electron-induced heterolytic cleavage SnCl₂(OH)₂ → SnCl(OH)₂⁺ + Cl⁻ in the gas phase by ωB97M-V//ωB97X-D3(BJ) (remark: not checked against measurements) => minimum energy thermochemically required for the reaction at 0 K 8.36 eV
Si₂N₂O (space group Cmc2₁), missing N atom, net spin 0 μB at charge +1 and 1 μB at charge 0 by r2SCAN (remark: the same atoms are lower as another defect; such energies were too low in their lab check) => vertical emission energy for radiative electron capture at charge state +1 1.86 eV, vertical photoionization energy for electron emission from charge state 0 4.56 eV, vertical emission energy for radiative hole capture at charge state 0 1.06 eV, vertical photoionization energy for hole emission from charge state +1 3.77 eV
the gas-phase reaction CoCp(CO)2 + Si(NH2)4 → Co(NH2)(CO)2 + Si(NH2)3(cyclo[CHCHCHCHCH]), second reactant: a molecular model of an amino group; surface modeled: silicon nitride by transition-state theory with Eckart tunneling on PBE0-D3(BJ)//ωB97X-D3(BJ) (remark: not checked against measurements; another of the model's groups binds in the highest saddle, which may lie too low; needs a change of spin, so may be far slower) => base-10 logarithm of the bimolecular rate constant in cm³ molecule⁻¹ s⁻¹ for the triplet path at 100 °C in the high-pressure limit -36.1, base-10 logarithm of the bimolecular rate constant in cm³ molecule⁻¹ s⁻¹ for the triplet path at 200 °C in the high-pressure limit -31.5, base-10 logarithm of the bimolecular rate constant in cm³ molecule⁻¹ s⁻¹ for the triplet path at 300 °C in the high-pressure limit -28.7, base-10 logarithm of the bimolecular rate constant in cm³ molecule⁻¹ s⁻¹ for the triplet path at 400 °C in the high-pressure limit -26.6
CH₃NC(CH₃)(O)O on Cu(111) by optB88-vdW//rev-vdW-DF2 (remark: the same calculation in rev-vdW-DF2 missed its lab check; some starts fell apart, so it may be short-lived) => E_f (vs. CH₄(g), NH₃(g), H₂O(g), H₂(g)) 4.29 eV
step in which adsorbed RuO(OH) and adsorbed H react to give adsorbed RuO and adsorbed H₂O on Ru(101̄5) by optB88-vdW//rev-vdW-DF2 (remark: this method puts whole depositions too far uphill) => Δ_rE for separately adsorbed species 0.38 eV
zinc on the Ru sublattice at the Σ3 (112)[11̄0] symmetric tilt grain boundary in RuAl with the CsCl structure, 1.15 solute atoms per nm² by RPBE (remark: not checked against measurements) => segregation energy at the most favourable site relative to the corresponding bulk RuAl site, negative if bound -0.34 eV
N vacancy in a TiN(001)-electrode stack of amorphous ZrO₂ holding 5.2 more O per nm², in the electrode's outer plane at interface 1, at a site bonded to 5 Ti, 8.6×10¹³ per cm² by HSE06 (remark: one site in one model; the defect moves or rebonds away from this site; includes another atom's leaving its site; includes a wider rearrangement of the stack; only its sign was checked against measurements) => electron barrier shift (positive for an increase in effective work function) -0.21 eV
Ta-substituted Σ5 (310)[001] STGB (Al site) of CsCl-type NiAl, 3.86 solute atoms per nm² by LAK + Landauer transport (remark: the same calculation in r2SCAN missed its lab check on pure metals' clean boundaries; the solute changed the boundary's structure; may not be converged) => excess specific resistance relative to the clean boundary 0.311 fΩ m², resistance–area product (RA) 0.906 fΩ m², average electron reflection coefficient 47.5 %, Landauer conductance per unit area 0.5243 ×10¹⁵ S/m²
IrAl (space group Pm-3m), free-standing 1.33 nm diameter [111] nanowire, 54 atoms per repeat, as Al27Ir27, 300 K, current along the wire by RPBE on rescaled r2SCAN geometries (remark: not checked against measurements; functionals differ widely on its moments; its moments gain little, and may vanish with more k-points; the k-mesh may miscount a channel) => G_ball 7.06 G₀, area-normalized ballistic conductance 0.382 ×10¹⁵ S/m², ballistic conductance per unit area relative to bulk 1.17, σ/σ_bulk (same constant τ) 0.350
gas-phase reaction Fe(CO)4(py) → Fe(CO)4 + pyridine, py: pyridine by PBE0-D3(BJ) => d_reactant(Fe-N), leaving ligand 2.042 angstrom, sum of Wiberg-Mayer bond orders to the leaving ligand 0.32, relaxed force constant (1/compliance constant) of the scissile bond 142 N/m, Bader charge of the leaving ligand in the reactant 0.13 e, electronic dissociation energy to frozen fragments 191 kJ mol⁻¹
fluorinated wurtzite ZnO(10-10), with 11.9 F per nm², band of the antisymmetric Zn-F stretch of F bonded to two Zn (mixed with the antisymmetric Zn-O stretch of O bonded to four Zn; the lower in wavenumber of 2 such; 4 modes per cell), 1.3 nm² cell by r2SCAN+rVV10 (remark: less sure, as it couples to atoms that were held) => contribution of the assigned motion to the band 29 %
monoclinic ZrO₂(1̄11), hydroxylated (4.5 bridging OH per nm²), reaction O-H* + Ru(EtCp)2 → O-Ru(EtCp)* + EtCpH (Ru(EtCp)2 = bis(ethylcyclopentadienyl)ruthenium) at a full inhibitor layer of aniline (bound by aniline + OH* → C6H6N* + H2O; 2.3 per nm²), less one molecule per cell,, 1.33 nm² cell by HSE06-D3(BJ)//r2SCAN+rVV10 (remark: not checked against measurements; the separated products may be too high) => reaction energy from the separated reactants to the separated products 1.29 eV
nitrogen substituting for oxygen in amorphous gallium zinc oxide with Ga:Zn = 1:1, at an O site originally bonded to Ga at 1.84 Å, Ga at 1.89 Å, Zn at 1.91 Å by HISS (remark: a learned potential made the glass; not checked against measurements, and a related check on crystals missed; a single hole may be bound too weakly; one site in one model) => correlation energy U 0.68 eV
interstitial hydrogen in amorphous gallium zinc oxide (Ga:Zn = 1:5), charge +1, as a hydroxyl whose O is bonded to Zn at 1.97 Å, Zn at 1.98 Å, Zn at 2.46 Å, with the next O 1.92 Å from H by r2SCAN (remark: a learned potential made the glass; this method's wavenumbers just missed their lab check) => O-H stretching mode frequency (harmonic) 3598 1/cm, O–H bond distance 0.971 angstrom, net atomic charge of H from Bader analysis 0.57 e
decomposition of SiHI* into SiI* and H* over Si/Ti-terminated TiSi₂(131) in the C54 phase (lattice constants ordered a < b < c) by harmonic transition-state theory on rev-vdW-DF2 (remark: this method missed its lab check on barriers) => log10 of the forward rate coefficient in s⁻¹ at 200 °C 6.4, log10 of the forward rate coefficient in s⁻¹ at 300 °C 7.7, log10 of the forward rate coefficient in s⁻¹ at 400 °C 8.6
model native oxide of Mo: a-MoO₃, 4.1 OH nm⁻², MoCl5 adsorbed on a full inhibitor layer of ethanol (bound by EtOH + OH* → C2H5O* + H2O; 3.4 per nm²), 1.46 nm² cell by transition-state theory on optB88-vdW//r2SCAN+rVV10 (remark: not checked against measurements; one patch of a glass that a learned potential made; with estimated vibrations) => molecular desorption activation energy from the local Arrhenius slope at 400 °C 1.41 eV, log10 of the first-order rate constant for molecular desorption in s⁻¹ at 250 °C 3.8, log10 of the first-order rate constant for molecular desorption in s⁻¹ at 400 °C 6.8, log10 of the first-order rate constant for molecular desorption in s⁻¹ at 550 °C 8.7
As on S's site in free-standing monolayer GaS by rev-vdW-DF2 (remark: a lower bound, as the guest's own compounds aren't counted; not checked against measurements) => neutral defect formation energy under Ga-rich conditions, with μ_As referenced to solid As 0.80 eV, neutral defect formation energy under S-rich conditions, with μ_As referenced to solid As 2.08 eV
polar orthorhombic HfO₂ (space group 29) with cation-site Pb at 9.38% and compensating O vacancies on 4.69% of the O sublattice, stress-free, one quasi-random Hf29Pb3O61 cell, uniform polarization reversal with oxygen crossing the cation planes, through Pbcm by LDA (remark: the same calculation in r2SCAN+rVV10 missed its lab check; real films switch at far lower fields) => homogeneous-switching coercive field from the path's steepest slope, forward 16.6 MV/cm, backward-switching intrinsic E_c, from the steepest gradient of the energy–polarization path 18.8 MV/cm
gaseous AsH2(CF3)⁺, doublet, cation of: (trifluoromethyl)arsine by ωB97X-D3(BJ) => r(As-H) (center to ligand) 1.499 angstrom, As–C distance 2.040 angstrom, C–As–H interatomic angle 110 degrees, H-As-H bond angle 110 degrees
Si₃₀C₁₀O₅₅H₃₀ model of organosilicate glass (SiCOH) with a methyl-to-silicon ratio of 1:3, reaction Si-CH3 + H2O → Si-OH + CH4 of one molecule with one Si-CH3 bond, at one 1.83 Å bond picked for a low product, with the attacked Si bonded to 3 O and 1 C, and the leaving C to 3 H and 1 Si at angles of 109°, 112° and 113° to the bond by transition-state theory on r2SCAN+rVV10 (remark: not checked against measurements; the glass is a bond-switching model; no tunnelling or back reaction) => log10 of the pre-exponential factor in s⁻¹ at 25 °C, including the zero-point contribution 14.8, lg k at 400 °C (rate constant k in s⁻¹, reactant molecule already beside the bond) 1.9, common logarithm of the rate per bond in s⁻¹ at sorption equilibrium with 1 bar of gas at 400 °C -5.9, log10 of the pre-exponential factor in s⁻¹ at 400 °C, including the zero-point contribution 13.5, lg k at 900 °C (rate constant k in s⁻¹, reactant molecule already beside the bond) 6.5, common logarithm of the rate per bond in s⁻¹ at sorption equilibrium with 1 bar of gas at 900 °C -1.2
monolayer PtSe₂ on monolayer HfS₂ in antiparallel AbC BaC stacking, sites lettered from the bottom, anions in capitals, strained to a common lattice by HSE06-D3(BJ) on r2SCAN+rVV10 geometries (remark: not checked against measurements; sensitive to the layer spacing, which this method didn't relax) => energy difference relative to the AbC AcB stacking configuration 18.58 meV per unit cell
an O vacancy near the interface of amorphous Al2O3 on amorphous In3GaZn2O8, 1.2 Å into the amorphous Al2O3 from interface 1, at a site bonded to 3 Al by TASK (remark: one site in one model; shallow levels aren't counted; a lower structure may be missing) => equilibrium charge state over the entire bandgap of amorphous In₃GaZn₂O₈ 2 e
InCl₃ adsorbed on bare bixbyite-structured In₂O₃(111), coverage 0.56 per nm², intact by RPBE-D3//r2SCAN+rVV10 (remark: not checked against measurements; counts from the monomer, though the vapour can be largely dimers) => E_ads (negative for stable adsorption) -2.15 eV
antiparallel bilayer SnSe₂ with AbC AcB stacking, sites lettered from the bottom, anions in capitals, in an applied vertical field D/ε0, positive upward, atoms held fixed by r2SCAN+rVV10 (remark: not checked against measurements) => perpendicular electronic 2D polarizability α_2D/ε_0 (slope of potential step vs. external field) 10.64 angstrom
unsupported (201) nanosheet comprising 3 cationic layers of antipolar Pbca-HfO₂, indexed on a 10.0 × 5.2 × 5.0 Å cell, bare by r2SCAN+rVV10 (remark: not checked against measurements; the film left that phase as it relaxed, and what it became depends on the search; the k-mesh can miss a band edge) => average ionization potential of the two surfaces 6.92 eV, electron affinity E_vac − E_C (avg. of both sides) 2.37 eV, calculated VBM–CBM gap (counting any surface states) 4.5 eV
Ni2NbSn (space group Fm-3m), r2SCAN structure by r2SCAN (remark: the lattice has imaginary phonons at 295 K in one or more functionals) => areal ballistic conductance for transport normal to the (001) plane 0.616 ×10¹⁵ S/m², areal ballistic conductance for transport normal to the (110) plane 0.625 ×10¹⁵ S/m², areal ballistic conductance for transport normal to the (111) plane 0.654 ×10¹⁵ S/m²
gaseous InCl2(NSi2H6), name: dichloro(disilylamido)indium by PBE0-D3(BJ)//ωB97X-D3(BJ) (remark: not checked against measurements; the ion is at best metastable) => adiabatic ionization energy 8.99 eV
the gas-phase dissociation Mo(MeCp)(CO)2 → Mo(MeCp)(CO) + CO by PBE0-D3(BJ)//ωB97X-D3(BJ) (remark: not checked against measurements; a ground state's spin is unsure) => ΔE_diss(0 K) 2.22 eV
the gas-phase reaction Zr(SMe)4 → Zr(SMe)3 + SMe by r2SCAN-D4//PBE0-D3(BJ) (remark: not checked against measurements) => bond dissociation energy at 298 K (as an enthalpy) 347.8 kJ mol⁻¹
gas-phase dissociative ionization e⁻ + SnMe(OMe)2 → SnMe(OMe) + OCH3⁺ (rearranged) + 2 e⁻ by PBE0-D3(BJ)//ωB97X-D3(BJ) (remark: not checked against measurements) => minimum energy thermochemically required for the reaction at 0 K 9.10 eV
InGaZnO₄ (amorphous, low density, 5.53 g/cm³), Zn atom (bonded to 4 O; 3.59 Å from the defect) at an O vacancy (charge 0; the missing O was bonded to 3 In and 1 Zn; nearest metals In at 1.7 Å, Zn at 2.0 Å, In at 2.5 Å, In at 2.9 Å and In at 2.9 Å) by r2SCAN (remark: such values missed their lab check; a learned potential made the glass; the sign means little, as η is near 1) => ⁶⁷Zn quadrupolar coupling constant C_Q -20.3 MHz, asymmetry η_Q of the quadrupole coupling tensor 0.96
Co (space group Fm3̄m), self-supporting film (orientation (100), thickness 0.52 nm), 3 atomic layers by PBEsol (remark: this method missed its lab check on elements' work functions) => electron work function 4.86 eV